Calculated properties

At the HISS level, Ga$_{4}$PN$_{3}$ (P6$_{3}$mc) shows a theoretical band gap of 2.57 eV.

According to PBEsol, BaCuAlSi$_{2}$ (I$\bar{4}$m2) (-0.8% uniaxial strain along [001]) has a volume of 19.2 Å³/atom.

According to r²SCAN, Zr$_{3}$Bi$_{2}$ (R$\bar{3}$m) has an energy of formation of -0.34 eV/atom.

At the HSE06 level, Mg2In (Immm) (remark: without LO-TO splitting) shows a top optical phonon of 230 cm-1.